Calculated properties

According to r2SCAN, Li2ZnCdIn2Se6 (P1, no. 1) has a volume of 26.0 Å³/atom.